DFT results

[HSE06@PBE] Zn2SSe (P-4m2), +1.5% biaxial strain in the (001) plane, other dimensions held: calculated minimum vertical band gap = 2.387 eV
[HSE06@PBE] GeSi₂O₆ (No. 21), (010) biaxial strain, ε = +3%: calculated minimum vertical band gap = 6.404 eV